According to r²SCAN, the Ru-Zn-Al compound Ru3ZnAl4 (P4/mmm) has a Re(ε) at 633 nm of 0.74 and an imaginary part of the dielectric constant at a wavelength of 633 nm of 17.
According to r²SCAN, 3R-AgRhO2 has an elastic shear modulus of 39.2 GPa, an elastic modulus (E) of 109 GPa, a ν of 0.39, a mass density of 7.91 g/cm^3, a modulus of hydrostatic compression of 160 GPa and a Ranganathan–Ostoja-Starzewski anisotropy index of 3.9.
At the r²SCAN level, the indium antimonide In8Sb (I4/mmm) shows a reflectance (λ = 450 nm) of 83 %, a reflectance (λ = 550 nm) of 86 %, a reflectance (λ = 633 nm) of 85 % and a reflectance (λ = 650 nm) of 85 %.
According to r²SCAN, the palladium copper germanide Pd8Cu2Ge (C2/m) has an average interband contribution to Im(ε) in the 800–2500 nm range of 54.
At the r²SCAN level, the Y-Cu-Al compound Y3CuAl5 (P-62m) shows a N(E_F) of 0.47 per eV per atom.
At the r²SCAN level, Sc5CoGa2 (Pbam) shows a resistivity–mean free path product along the worst axis of 61.5 ×10⁻¹⁶ Ω m².
According to r²SCAN, Li2Sr3 (P42/mnm) has a ⟨q_Bader⟩(Sr) of 0.65 e.
At the r2SCAN+rVV10 level, C12H11CuIN3S2 (P-1) shows an elastic constant C11 of 15.8 GPa, an elastic constant C12 of 6.7 GPa, an elastic constant C13 of 11.4 GPa, an elastic constant C22 of 15.4 GPa, an elastic constant C23 of 11.1 GPa and an elastic constant C33 of 16.3 GPa.